Calculated properties

At the DFT (PBEsol) level, melilite-type Nd2Be2SiO7 shows a largest atomic spin magnetic moment of 2.883 μB.
At the vdW-DF level, Pt3Co(110) surface (Pmmm, #47) (slab thickness = 4.4 Å) shows a largest atomic spin magnetic moment of 2.079 μB.
According to HSE06 hybrid DFT, NiPd4Fe4(001) surface (I4/mmm, #139) (slab thickness = 7.2 Å) has a largest atomic spin magnetic moment of 3.417 μB.
According to MS-B86bl, P_O (site 2 of 2) in beta-BeH2O2 (1 in every 16 substituted) (remark: doubtful: the result may have an error that comes from the set-up or the analysis) has a largest atomic spin magnetic moment of 0.367 μB.
According to DFT (PBEsol), Mn2La3Sb3O14 (R-3m, #166) has a largest atomic spin magnetic moment of 4.219 μB.
According to vdW-DF-cx, Re substituting for Zr in ZrO2 (Pca21) (1 in 8) (remark: doubtful: differences from other cells or methods may come from unequal k-meshes, smearings or other settings) has a largest atomic spin magnetic moment of 2.140 μB.
At the r2SCAN meta-GGA level, Ir substituting for Ta in B-Ta2O5 (C2/c) (25% Ir) (remark: doubtful) shows a largest atomic spin magnetic moment of 0.880 μB.
According to PBEsol+D3, a nanosheet of CuB2C8N8 (C2/m, #12) (1-layer-thick film) has a largest atomic spin magnetic moment of 0.657 μB.
At the HSE06 hybrid DFT level, ReSc6O12(10-11) surface (R-3, #148) (slab thickness = 11.7 Å) shows a largest atomic spin magnetic moment of 0.488 μB.
At the DFT-LDA level, H_i^{×} in PdFr2H6 (Fm-3m, #225) (supercell size: 36 atoms) (remark: doubtful: differences from other cells or methods may come from unequal k-meshes, smearings or other settings) shows a largest atomic spin magnetic moment of 0.321 μB.
At the TASK level, Ca_i^{×} in ZrCa6Se8 (Fm-3m, #225) (supercell size: 30 atoms) shows a largest atomic spin magnetic moment of 0.806 μB.
At the r2SCAN+rVV10 level, HgMnRb2Cl6 (R-3, #148) (remark: not the ground state) shows a largest atomic spin magnetic moment of 4.546 μB.
At the HSE06 hybrid DFT level, a thin film exposing the (111) face of MoO2 (≈8-Å-thick layer) shows a largest atomic spin magnetic moment of 1.438 μB.
At the r2SCAN meta-GGA level, AlFe4VSi2(11-20) surface (R-3m, #166) (slab thickness = 3.9 Å) (remark: doubtful) shows a largest atomic spin magnetic moment of 2.523 μB.
According to r2SCAN meta-GGA, Vac_Cl^{×} (next to 1 Mn) in MnCuCs2Cl6 (I4/mmm, #139) (supercell size: 30 atoms) has a largest atomic spin magnetic moment of 4.372 μB.
At the vdW-DF2 level, NiMg4O5 (C2/m, #12) shows a largest atomic spin magnetic moment of 1.541 μB.
According to HSE06 hybrid DFT, VO2 (Pbca) has a largest atomic spin magnetic moment of 0.858 μB.
According to r2SCAN+rVV10, Se_I (site 1 of 2) in S4O15I2 (P1, #1) (16.7% Se doping) (remark: doubtful: differences from other cells or methods may come from unequal k-meshes, smearings or other settings) has a largest atomic spin magnetic moment of 0.262 μB.
According to PBEsol+SOC, UNCl (P4/nmm, #129) has a largest atomic spin magnetic moment of 1.557 μB and a largest magnitude of the atomic orbital moment μ_L of 2.125 μB.
According to r2SCAN meta-GGA, Ti_Ni in NiBa3O4 (R-3c, #167) (1 in every 4 substituted) (remark: doubtful: the run may have ended in a false, metastable or unconverged electronic or spin state) has a largest atomic spin magnetic moment of 1.313 μB.
According to rVV10+U, Cs2UBr6 (Fm-3m) has a largest atomic spin magnetic moment of 1.971 μB.
According to r2SCAN meta-GGA, N_O (next to 3 Co and 1 Cu) in CrCoCu2O4 (C2/m, #12) (1 in every 16 substituted) has a largest atomic spin magnetic moment of 2.514 μB.
According to r2SCAN meta-GGA, the (010) surface of SrCuCo2F8 (Cmmm) (3.6 Å film) has a largest atomic spin magnetic moment of 2.809 μB.
At the r2SCAN meta-GGA level, a sheet of NpSeO5 shows a largest atomic spin magnetic moment of 1.128 μB.
According to HSE06 hybrid DFT, the (10-10) surface of Ba3FeSb2O6 (P-3m1) (5.0 Å film) (remark: not the ground state) has a largest atomic spin magnetic moment of 3.964 μB.
According to HSE06 hybrid DFT, Bi2FeF8(100) surface (C2/m, #12) (slab thickness = 9.3 Å) has a largest atomic spin magnetic moment of 3.410 μB.
At the DFT (PBEsol) level, the (100) surface of Co2PtNi3Al6 (P2/m) (6.1 Å film) shows a largest atomic spin magnetic moment of 0.000 μB.
According to r2SCAN meta-GGA, Te_Ca (site 2 of 2) in V2Ca3O8 (C2/m, #12) (1 in every 12 substituted) (remark: doubtful: two programs disagree under PBEsol) has a largest atomic spin magnetic moment of 0.391 μB.
According to SCAN+rVV10, GaCrSe3 (P-1, #2) has a largest atomic spin magnetic moment of 3.067 μB.
At the r2SCAN meta-GGA level, VHfSi2O7 (C2, #5) shows a largest atomic spin magnetic moment of 2.403 μB.
At the DFT (PBEsol) level, Ag4Na2SrK5As4 (P1, #1) (pair in the close arrangement) shows a largest atomic spin magnetic moment of 0.002 μB.
According to DFT (PBEsol), Br substituting for O (4-fold site) in Ba4Ta2O9 (P63/m) (1 in 18) (remark: doubtful: differences from other cells or methods may come from unequal k-meshes, smearings or other settings) has a largest atomic spin magnetic moment of 0.245 μB.